{"compound": "VMo2", "system": "(010)-oriented film, ~11 Å thick ({110} of the parent cubic lattice), outermost V replaced by Nb", "method": "HSE", "electronic DOS in a window of about ±0.2 eV centered on the Fermi energy [states/eV per atom]": 0.557}
{"compound": "(010) orthorhombic Ag5Cu4 surface", "space_group": "Fmmm", "system": "4.0 Å slab", "method": "GGA-PBEsol", "electronic DOS in a window of about ±0.2 eV centered on the Fermi energy [states/eV per atom]": 0.345}
{"compound": "half-Heusler ErAuSn", "space_group": "F-43m", "method": "r²SCAN", "electronic DOS in a window of about ±0.2 eV centered on the Fermi energy [states/eV per atom]": 2.490, "average Fermi velocity [10⁵ m/s]": 0.376, "near-E_F spin polarization [%]": -95.83, "largest local magnetic moment (spin contribution) [μ_B]": 2.888}
{"compound": "orthorhombic HfNb3CN2", "space_group": "Imm2", "method": "DFT-LDA", "electronic DOS in a window of about ±0.2 eV centered on the Fermi energy [states/eV per atom]": 0.451}
{"compound": "(010) monoclinic Hf3ZrC2N2 surface", "space_group": "C2/m", "system": "4.9 Å slab", "method": "DFT-LDA", "electronic DOS in a window of about ±0.2 eV centered on the Fermi energy [states/eV per atom]": 0.425}
{"compound": "BaPdCuSb2", "space_group": "P4/nmm", "system": "(100) surface, 9.3 Å film", "method": "DFT-LDA", "electronic DOS in a window of about ±0.2 eV centered on the Fermi energy [states/eV per atom]": 0.448}
{"compound": "(10-10) hexagonal Hf3Zr3GaBi2 surface", "space_group": "P-62m", "system": "19.7 Å slab", "method": "r²SCAN", "electronic DOS in a window of about ±0.2 eV centered on the Fermi energy [states/eV per atom]": 0.715}
{"compound": "(100) tetragonal Mg2Ir2Si surface", "space_group": "P4/mbm", "system": "12.2 Å slab", "method": "rev-vdW-DF2", "electronic DOS in a window of about ±0.2 eV centered on the Fermi energy [states/eV per atom]": 0.422}